First-principles data

## amorphous HfO2 on an amorphous SiO2 substrate, Hf atom (bonded to 5 O at 1.94 to 2.15 Å; 2.2 Å from the defect's centre; 0.8 Å into the amorphous HfO2 from the interface) at an O vacancy (charge +1; spin moment 1 μB; 2.7 Å into the amorphous HfO2 from the interface) in a stack
HSE06 ΔSCF results
remark: atoms' shifts narrowly missed their lab check; one small model of the interface; the mean of any spin-split line; includes a wider rearrangement of the stack; includes a move of the unpaired electrons, which photoemission may not show; the frozen core made Hf's shifts 21% too large in test molecules
Hf 4f chemical shift from the average binding energy in the bulk-like region of the amorphous HfO2 in the absence of the defect: -0.31 eV

## monoclinic HfO2 in P21/c, interstitial O next to interstitial O, charge -2, atom: Hf with 9 O at 2.06 to 2.74 Å, 2.1 Å from the defect
r2SCAN ΔSCF results
remark: such values missed their lab check, which had only other elements; the frozen core may make Hf's shifts 10 to 20% too large
Hf 4f core-electron binding energy shift (ΔCEBE) relative to the pristine lattice: -0.65 eV
initial-state component of the hafnium 4f XPS chemical shift, referenced to the defect-free host: -0.58 eV
screening contribution to the Hf 4f binding-energy shift with respect to the pristine crystal: -0.07 eV